{"compound": "V4W5Cr", "space_group": "P4/mmm", "method": "DFT (r2SCAN)", "interband ε2 (3 eV)": 21, "interband ε2 (5 eV)": 24}
{"compound": "VMo7", "space_group": "P4/mmm", "method": "DFT (r2SCAN)", "interband ε2 (0.5 eV)": 29, "interband ε2 (0.75 eV)": 22, "interband ε2 (1 eV)": 26, "interband ε2 (1.25 eV)": 31, "interband ε2 (1.5 eV)": 34, "interband ε2 (2 eV)": 28}
{"compound": "Sc2Zn16In", "space_group": "R3m", "method": "DFT (r2SCAN)", "interband ε2 (3 eV)": 25, "interband ε2 (5 eV)": 4.5}
{"compound": "Ti3AgN", "space_group": "Pm-3m", "method": "DFT (r2SCAN)", "interband ε2 (0.5 eV)": 36, "interband ε2 (0.75 eV)": 24, "interband ε2 (1 eV)": 27, "interband ε2 (1.25 eV)": 24, "interband ε2 (1.5 eV)": 34, "interband ε2 (2 eV)": 23}
{"compound": "SrAu11Zn", "space_group": "C2/m", "method": "DFT (r2SCAN)", "interband ε2 (3 eV)": 7.8, "interband ε2 (5 eV)": 5.1}
{"compound": "La2Pd4GaP3", "space_group": "P-4m2", "method": "DFT (r2SCAN)", "interband ε2 (0.5 eV)": 53, "interband ε2 (0.75 eV)": 33, "interband ε2 (1 eV)": 22, "interband ε2 (1.25 eV)": 15, "interband ε2 (1.5 eV)": 12, "interband ε2 (2 eV)": 11}
{"compound": "TiZn2Sn", "space_group": "P4/mmm", "method": "DFT (r2SCAN)", "interband ε2 (0.5 eV)": 18, "interband ε2 (0.75 eV)": 17, "interband ε2 (1 eV)": 14, "interband ε2 (1.25 eV)": 15, "interband ε2 (1.5 eV)": 22, "interband ε2 (2 eV)": 21}
{"compound": "Zr2VIr3", "space_group": "P6_3/mmc", "method": "DFT (r2SCAN)", "interband ε2 (0.5 eV)": 71, "interband ε2 (0.75 eV)": 41, "interband ε2 (1 eV)": 34, "interband ε2 (1.25 eV)": 33, "interband ε2 (1.5 eV)": 38, "interband ε2 (2 eV)": 34}
{"compound": "Ca6In5", "space_group": "Immm", "method": "DFT (r2SCAN)", "interband ε2 (0.5 eV)": 62, "interband ε2 (0.75 eV)": 56, "interband ε2 (1 eV)": 39, "interband ε2 (1.25 eV)": 24, "interband ε2 (1.5 eV)": 13, "interband ε2 (2 eV)": 9.4}
{"compound": "Ni2TeSe", "space_group": "Cm", "method": "DFT (r2SCAN)", "interband ε2 (3 eV)": 4.0, "interband ε2 (5 eV)": 6.4}
{"compound": "La2Co2Cl", "space_group": "P-6m2", "method": "DFT (r2SCAN)", "interband ε2 (0.5 eV)": 28, "interband ε2 (0.75 eV)": 20, "interband ε2 (1 eV)": 19, "interband ε2 (1.25 eV)": 17, "interband ε2 (1.5 eV)": 16, "interband ε2 (2 eV)": 18}
{"compound": "CaPd3Sb2", "space_group": "C2/m", "method": "DFT (r2SCAN)", "interband ε2 (0.5 eV)": 63, "interband ε2 (0.75 eV)": 42, "interband ε2 (1 eV)": 34, "interband ε2 (1.25 eV)": 26, "interband ε2 (1.5 eV)": 18, "interband ε2 (2 eV)": 10}
{"compound": "Ca4Au2Ge", "space_group": "R-3m", "method": "DFT (r2SCAN)", "interband ε2 (3 eV)": 4.8, "interband ε2 (5 eV)": 3.9}
{"compound": "YPd12Bi3", "space_group": "P4/mmm", "method": "DFT (r2SCAN)", "interband ε2 (0.5 eV)": 61, "interband ε2 (0.75 eV)": 56, "interband ε2 (1 eV)": 36, "interband ε2 (1.25 eV)": 30, "interband ε2 (1.5 eV)": 26, "interband ε2 (2 eV)": 31}
{"compound": "Y6SnSe5", "space_group": "C2/m", "method": "r2SCAN+rVV10", "interband ε2 (3 eV)": 6.8, "interband ε2 (5 eV)": 6.3}
{"compound": "MgHf2Pd3", "space_group": "P4/mmm", "method": "DFT (r2SCAN)", "interband ε2 (0.5 eV)": 92, "interband ε2 (0.75 eV)": 44, "interband ε2 (1 eV)": 23, "interband ε2 (1.25 eV)": 14, "interband ε2 (1.5 eV)": 12, "interband ε2 (2 eV)": 7.7}
{"compound": "CoRhGa2", "space_group": "Fm-3m", "method": "DFT (r2SCAN)", "interband ε2 (3 eV)": 10, "interband ε2 (5 eV)": 7.1}
{"compound": "Ba2Pd6BP", "space_group": "R-3m", "method": "DFT (r2SCAN)", "interband ε2 (0.5 eV)": 76, "interband ε2 (0.75 eV)": 38, "interband ε2 (1 eV)": 17, "interband ε2 (1.25 eV)": 14, "interband ε2 (1.5 eV)": 11, "interband ε2 (2 eV)": 17}
{"compound": "CaIn3", "space_group": "I4/mmm", "method": "DFT (r2SCAN)", "interband ε2 (0.5 eV)": 61, "interband ε2 (0.75 eV)": 49, "interband ε2 (1 eV)": 43, "interband ε2 (1.25 eV)": 44, "interband ε2 (1.5 eV)": 33, "interband ε2 (2 eV)": 16}
{"compound": "Hf2Ru3Ir3", "space_group": "Pmmm", "method": "DFT (r2SCAN)", "interband ε2 (0.5 eV)": 94, "interband ε2 (0.75 eV)": 68, "interband ε2 (1 eV)": 47, "interband ε2 (1.25 eV)": 38, "interband ε2 (1.5 eV)": 26, "interband ε2 (2 eV)": 22}
{"compound": "In6Sn", "space_group": "R-3", "method": "DFT (r2SCAN)", "interband ε2 (3 eV)": 5.7, "interband ε2 (5 eV)": 1.1}
{"compound": "Ti7NiC5", "space_group": "Cmcm", "method": "DFT (r2SCAN)", "interband ε2 (3 eV)": 16, "interband ε2 (5 eV)": 10}
{"compound": "MnCoRhZn", "space_group": "F-43m", "method": "DFT (r2SCAN)", "interband ε2 (0.5 eV)": 58, "interband ε2 (0.75 eV)": 33, "interband ε2 (1 eV)": 37, "interband ε2 (1.25 eV)": 29, "interband ε2 (1.5 eV)": 30, "interband ε2 (2 eV)": 27}
{"compound": "V4Si2C", "space_group": "Pbam", "method": "DFT (r2SCAN)", "interband ε2 (3 eV)": 14, "interband ε2 (5 eV)": 11}